- ZrFe4Si2(130) surface (space group Pnnm, orthorhombic): r2SCAN WF 4.37 eV
- L21 Co2FeSi(110) surface: r2SCAN WF 4.87 eV
- triiron aluminide (Fe3Al) (space group Fm-3m, cubic), (110) surface plane: r2SCAN WF 4.75 eV
- Y2Si(101) surface (space group I4/mmm, tetragonal): r2SCAN WF 2.91 eV
- SrGaGe(11-28) surface (space group P63/mmc, hexagonal): r2SCAN WF 3.47 eV
- Hf2TiN2(101) surface (space group C2/m, monoclinic): r2SCAN WF 2.62 eV
- ZrCuGeAs(110) surface (space group P4/nmm, tetragonal): r2SCAN WF 4.18 eV
- TbCr2Si2C(001) surface (space group P4/mmm, tetragonal): r2SCAN WF 2.82 eV
- Fe3In(001) surface (space group Pmmn, orthorhombic): r2SCAN WF 4.39 eV
- HfCuGe2(102) surface (space group P4/nmm, tetragonal): r2SCAN WF 4.50 eV
- Nd2ScSi2(221) surface (space group P4/mbm, tetragonal): r2SCAN WF 3.20 eV
- YZnGe (space group P63/mmc), (11-28) surface: r2SCAN WF 3.87 eV